DFT results

r2SCAN+rVV10 predicts that TaSe [#11] has an enthalpy of formation of -0.69 eV atom⁻¹.

r2SCAN+rVV10 gives Cs3BiTe3 [#198] a G of 5 GPa and a modulus of elasticity of 12 GPa.

r2SCAN+rVV10 predicts that Al(NO3)2F [C2/c] has an average volume per atom of 12.4 Å^3/atom.

r2SCAN predicts that LiOsO3 [#148] has a calculated density of 7.53 g/cm3, an energy above the convex hull of competing phases of 67 meV/atom and a cohesive energy (E_coh) of 5.09 eV atom⁻¹.

r2SCAN+U gives Cr2Si5O12 [#22] a calculated density of 2.78 g/cm3 and an energy above the convex hull of competing phases of 82 meV/atom.

r2SCAN+U predicts that Li4Ni3Pd3Nb2O16 [#8] has a calculated density of 5.43 g/cm3 and an energy above the convex hull of competing phases of 42 meV/atom.

r2SCAN+rVV10 gives ScRuTe3 [#11] (spin polarisation off) a calculated density of 6.72 g/cm3, a cohesive energy (E_coh) of 4.44 eV atom⁻¹ and a density of states at the Fermi level of 0.491 per eV per atom.

r2SCAN predicts that LiHfPtAl(0001) surface [#186] has a surface energy per unit area of 1.16 J/m2.

PBEsol gives Ru3Rh [#194] an enthalpy of formation of 0.04 eV atom⁻¹.

r2SCAN predicts that SrInO2(NO2) [#2] has a calculated density of 4.83 g/cm3 and an energy above the convex hull of competing phases of 81 meV/atom.

r2SCAN gives SrNd2Cu2O6 [I4/mmm] an enthalpy of formation of -2.48 eV atom⁻¹.

r2SCAN predicts that HfMo4C5 [#166] has a bulk modulus K of 336 GPa.

r2SCAN+U+rVV10 predicts that CoInTeO5 [P21/c] has a calculated density of 6.72 g/cm3 and an energy above the convex hull of competing phases of 73 meV/atom.

r2SCAN+rVV10 gives Ga3Te2 [R3m] a calculated minimum direct energy gap of 1.01 eV.

r2SCAN+U predicts that GeVO4 [P-421m] has a calculated density of 5.43 g/cm3 and an energy above the convex hull of competing phases of 1 meV/atom.

HSE06 gives MgFeMoO4 [#44] a net magnetic moment μ of 0.00 μ_B/atom.